DFT results

r2SCAN+rVV10 gives monoclinic (P21/c) HfO2 with Al on 12.5% of the cation sites and compensating vacancies on 3.12% of the O sites, with the dopants filling adjacent cation planes in turn, normal to the polar phase's a axis (relaxed lattice, Hf28Al4O62 simulation cell) (remark: not checked against measurements) a Hill bulk modulus of 169 GPa and a Hill shear modulus of 80 GPa. r2SCAN + T-matrix and Boltzmann transport gives the Ti interstitial in diamond cubic silicon (#227) (net charge: +1, unpaired electrons: 3, free-carrier scattering omitted) (remark: this method missed its lab check on dopants that give free carriers; leaves out scattering by the defect's spin or reorientation) a lattice thermal conductivity at 300 K (1e17 defects/cm³) of 165 W/(m K), a lattice thermal conductivity at 300 K (1e18 defects/cm³) of 163 W/(m K), a lattice thermal conductivity at 300 K (1e19 defects/cm³) of 150 W/(m K), a lattice thermal conductivity at 300 K (1e20 defects/cm³) of 98.0 W/(m K) and a lattice thermal conductivity at 300 K (1e21 defects/cm³) of 40.1 W/(m K). PBEsol ΔSCF on r2SCAN geometries gives interstitial H next to interstitial O in HfZrO4 (Pc) (polar orthorhombic phase, Hf and Zr in alternate (001) planes, charge +1, on the O site with 2 Zr at 2.04 to 2.16 Å and 1 Hf at 2.13 Å, atom: O with 1 O at 1.45 Å, 2 Hf at 2.10 to 2.74 Å and 2 Zr at 2.18 to 2.75 Å, bonded to the defect's own O) (remark: such values missed their lab check) a core-level O 1s binding-energy shift (relative to the same site in the perfect crystal) of 2.55 eV and a core-level O 1s binding-energy shift (relative to the mean over O's sites in the perfect crystal) of 2.33 eV. r2SCAN+rVV10 gives the reaction La(Me2amd)* + 2 F* → La vacancy + LaF2(Me2amd)(g) (Me2amd = N,N'-dimethylacetamidinate) at a top La atom (originally bonded to 9 F) on LaF3 (0001) (cell area 1.33 nm²) (remark: not checked against measurements) a desorption energy of the etch product of 5.79 eV. r2SCAN gives Si substituting for Co at the coincidence interface of B20 CoSi(001) with Ta-terminated WC-type TaN(0001) (substituting for Co 1.0 Å from the interface plane, one antisite atom per 1.54 nm², matched at 8:21 surface cells, rotated by 0°, TaN strained by -0.5% and -1.5%) (remark: not checked against measurements; an idealized interface, with no sites tried inside the TaN; the host has moments that may be an artifact; the interface was relaxed in a higher electronic state) a segregation energy from a substitutional site in bulk CoSi (negative if bound) of -1.85 eV. PBEsol predicts that calcium- and titanium-codoped wurtzite AlN, with 8.33% and 8.33% of cation sites occupied, respectively ((0001) film, εxx = εyy = -2%, single SQS cell (Al40Ca4Ti4N48), single ferroelectric domain) (remark: not checked against measurements) has an elastic constant C11 of 339 GPa, an elastic constant C12 of 157 GPa, an elastic constant C13 of 120 GPa, an elastic constant C33 of 321 GPa and an elastic constant C44 of 84 GPa. r2SCAN gives selenium at the Σ5 (310)[001] symmetric tilt grain boundary in fcc copper (area per solute atom of 0.81 nm²) (remark: only its sign was checked against measurements) a Rice-Wang change in the work of separation per solute atom (negative if embrittling) (solute at its most stable site on either fracture surface) of -1.97 eV and a change in the work of separation per area (solute at its most stable site on either fracture surface) of -0.39 J/m². RPBE//rev-vdW-DF2 predicts that N2H4 adsorbed on Rh(111) precovered with 3.0 CH2CHCH2 per nm² (1.01 nm² cell) (remark: the same calculation in rev-vdW-DF2 missed its lab check on clean surfaces) has an adsorption energy (negative if bound) of 0.04 eV and a change in adsorption energy from the clean surface (positive if weaker) of 0.64 eV.